Calculated properties

gas-phase dissociative ionization e⁻ + Ti(NMe2)3(SMe) → Ti(NMe2)2(SMe)⁺ (rearranged) + NMe2 + 2 e⁻; r2SCAN-D4//ωB97X-D3(BJ) (remark: not checked against measurements); thermochemical threshold at 0 K: 9.25 eV
gas-phase DI channel e⁻ + HfCl3(O2CH) → 2e⁻ + HfCl2(O2CH)⁺ + Cl; CCSD(T)//ωB97X-D3(BJ) (remark: not checked against measurements); thermochemical threshold at 0 K: 11.86 eV
gas-phase dissociative ionization e⁻ + LaCp2(SiH3) → LaCp2 + SiH3⁺ + 2 e⁻; ωB97M-V//ωB97X-D3(BJ) (remark: not checked against measurements); thermochemical threshold at 0 K: 10.67 eV
gas-phase dissociative ionization e⁻ + Ru(allyl)Br(CO) → Ru(allyl)(CO)⁺ + Br + 2 e⁻; CCSD(T)//ωB97X-D3(BJ) (remark: not checked against measurements; some of this molecule's thresholds have a large triples correction); thermochemical threshold at 0 K: 10.52 eV
the gas-phase ion-pair formation e⁻ + CoCp(chd) → Co(chd)⁺ + Cp⁻ + e⁻, chd: 1,3-cyclohexadiene; PBE0-D3(BJ)//ωB97X-D3(BJ) (remark: not checked against measurements); thermochemical threshold at 0 K: 8.08 eV
gas-phase ion-pair formation e⁻ + NbEtCl4 → NbCl4⁻ + C2H5⁺ + e⁻; CCSD(T)//ωB97X-D3(BJ) (remark: not checked against measurements; some of this molecule's thresholds have a large triples correction); thermochemical threshold at 0 K: 7.16 eV
the gas-phase dissociative ionization e⁻ + Ge(NMe2)3 → Ge(NMe2)2 + NMe2⁺ (rearranged) + 2 e⁻; r2SCAN-D4//ωB97X-D3(BJ) (remark: not checked against measurements); thermochemical threshold at 0 K: 7.03 eV
the gas-phase dissociative ionization e⁻ + ScPhCl2 → ScPhCl + Cl⁺ + 2 e⁻; ωB97M-V//ωB97X-D3(BJ) (remark: not checked against measurements); thermochemical threshold at 0 K: 18.22 eV
gas-phase dissociative ionization e⁻ + CrCp(CO)2(NO) → CrCp(CO)2⁺ + NO + 2 e⁻; B2GP-PLYP-D3(BJ)//ωB97X-D3(BJ) (remark: not checked against measurements; the double hybrid and the other functionals disagree); thermochemical threshold at 0 K: 10.85 eV
gas-phase ion-pair formation e⁻ + IrCp(vtms)(CO) → Ir(vtms)(CO)⁺ (rearranged) + Cp⁻ + e⁻, vtms: vinyltrimethylsilane; B2GP-PLYP-D3(BJ)//ωB97X-D3(BJ) (remark: not checked against measurements); thermochemical threshold at 0 K: 9.11 eV
gas-phase dissociative ionization e⁻ + BMe2(Me-amd) → BMe(Me-amd) + CH3⁺ + 2 e⁻, Me-amd: N,N'-dimethylacetamidinato; r2SCAN-D4//ωB97X-D3(BJ) (remark: not checked against measurements); thermochemical threshold at 0 K: 13.30 eV
gas-phase dissociative ionization e⁻ + NbF5(OMe2) → NbF5⁺ + Me2O + 2 e⁻; ωB97M-V//ωB97X-D3(BJ) (remark: not checked against measurements); thermochemical threshold at 0 K: 14.24 eV
gas-phase dissociative electron attachment e⁻ + Co(tBu-dad)2 → Co(tBu-dad) + tBu-dad⁻, tBu-dad: 1,4-di-tert-butyl-1,4-diazabutadiene; B2GP-PLYP-D3(BJ)//ωB97X-D3(BJ) (remark: not checked against measurements; a ground state's spin is unsure); thermochemical threshold at 0 K: 2.91 eV
dissociative electron capture by WF5(NH2) in the gas phase giving WF5 + NH2⁻; CCSD(T)//ωB97X-D3(BJ) (remark: not checked against measurements); thermochemical threshold at 0 K: 2.65 eV
gas-phase dissociative electron attachment e⁻ + La(NH2)(NEtMe)2 → La(NH2)(NEtMe)⁻ + NEtMe; B2GP-PLYP-D3(BJ)//ωB97X-D3(BJ) (remark: not checked against measurements); thermochemical threshold at 0 K: 2.91 eV
electron-induced ion-pair dissociation of gaseous TiF4(NH3) into NH3⁺ and TiF4⁻; CCSD(T)//ωB97X-D3(BJ) (remark: not checked against measurements); thermochemical threshold at 0 K: 9.29 eV
gas-phase dissociative ionization e⁻ + Cu(NMe2) → Cu + NMe2⁺ (rearranged) + 2 e⁻; ωB97M-V//ωB97X-D3(BJ) (remark: not checked against measurements); thermochemical threshold at 0 K: 7.62 eV
gas-phase dissociative ionization e⁻ + Co(C2Me2)(CO)2(NO) → Co(C2Me2)(CO)(NO) + CO⁺ + 2 e⁻, C2Me2: 2-butyne; ωB97M-V//ωB97X-D3(BJ) (remark: not checked against measurements; spin-contaminated); thermochemical threshold at 0 K: 14.72 eV
gas-phase dissociative ionization e⁻ + Hf(OMe)4(SMe2) → Hf(OMe)3(SMe2)⁺ + OCH3 + 2 e⁻; r2SCAN-D4//ωB97X-D3(BJ) (remark: not checked against measurements); thermochemical threshold at 0 K: 9.05 eV
dissociative electron attachment to gas-phase Ga(SiCl3)Cl2 producing GaCl2⁻ and SiCl3; CCSD(T)//ωB97X-D3(BJ) (remark: not checked against measurements); thermochemical threshold at 0 K: -0.18 eV
gas-phase dissociative ionization e⁻ + RhCp(NCMe) → Rh(NCMe)⁺ (rearranged) + Cp + 2 e⁻, NCMe: acetonitrile; r2SCAN-D4//ωB97X-D3(BJ) (remark: not checked against measurements); thermochemical threshold at 0 K: 10.09 eV
gas-phase DEA to GeH3(hmds) forming GeH3⁻ + hmds, hmds: bis(trimethylsilyl)amido; r2SCAN-D4//ωB97X-D3(BJ) (remark: not checked against measurements); thermochemical threshold at 0 K: 1.90 eV
gas-phase dissociative electron attachment e⁻ + CoCp(thf) → CoCp⁻ + THF, thf: tetrahydrofuran; ωB97M-V//ωB97X-D3(BJ) (remark: not checked against measurements; a structure keeps a stray imaginary mode); thermochemical threshold at 0 K: 0.40 eV
gas-phase dissociative ionization e⁻ + Sb(OH)(OiPr)2 → Sb(OiPr)2⁺ + OH + 2 e⁻; B2GP-PLYP-D3(BJ)//ωB97X-D3(BJ) (remark: not checked against measurements); thermochemical threshold at 0 K: 10.41 eV